Computed values

According to r2SCAN+rVV10, 1,2-ethanedithiol adsorbed on amorphous Si3N4 with surface densities of 4.3 NH2 and 4.3 NH per nm² (1.16 nm² supercell) (remark: one patch of a glass that a learned potential made; the slab has a lower form) has a shortest distance from the molecule's S to the surface's H of 2.67 Å, a shortest distance from the molecule's H to the surface's N of 2.38 Å and a net Bader charge of the adsorbed molecule of -0.03 e.
At the r2SCAN+rVV10 level, butanethiol adsorbed on Si0.5Ge0.5(100), with OH on each dimer's Si and H on its Ge, on alternate sides of the row (1.22 nm² cell) (remark: one random arrangement of the alloy) shows a shortest distance from the molecule's S to the surface's H of 2.30 Å.
At the r2SCAN+rVV10 level, 1,2-ethanedithiol adsorbed on amorphous SiO2 surface bearing 4.1 OH groups per nm² (1.45 nm² supercell) (remark: one patch of a glass that a learned potential made; the slab has a lower form) shows a shortest distance from the molecule's S to the surface's H of 2.38 Å and a net Bader charge of the adsorbed molecule of 0.07 e.
According to r2SCAN+rVV10, butanethiol adsorbed on amorphous WO3 with 4.1 × 10¹⁴ OH/cm² (model of W native oxide) (1.46 nm² supercell) (remark: one patch of a glass that a learned potential made) has a shortest distance from the molecule's S to the surface's H of 2.04 Å and a net Bader charge of the adsorbed molecule of 0.12 e.